Simulation summary

rhombohedral Tl₄Nd₃BiS₈ (R3̄m, No. 166); HSE06 (remark: 4f levels left out); theoretical band gap 1.66 eV
rhombohedral BaCa₂Ag₂Sn₂ (R3̄m, No. 166); r2SCAN; bulk resistivity times mean free path along the axis where the product is largest 208 ×10⁻¹⁶ Ω m²